Computed values

Q: What does r²SCAN+rVV10 give for vacancy-compensated Ca-doped Hf0.5Zr0.5O2 (monoclinic, P21/c) with 3.12% Ca on cation sites and 1.56% vacancies on O sites (epitaxially strained to the (111) plane of the polar phase at 0% biaxial strain, in its own lowest-energy orientation, single Zr16Hf15CaO63 SQS) (remark: the monoclinic phase is strongly distorted)?
A: The effective coordination number of O is 3.2 and the mean bond length of O is 2.126 Å.

Task: estimate the r²SCAN+rVV10 result for vacancy-compensated Sr-doped Hf0.5Zr0.5O2 (monoclinic, P21/c) with 3.12% Sr on cation sites and 1.56% vacancies on O sites (epitaxially strained to the (001) plane of the polar phase at -1% biaxial strain, in its own lowest-energy orientation, single Zr16Hf15SrO63 SQS).
Answer: effective coordination number of O 3.4 and mean bond length of O 2.124 Å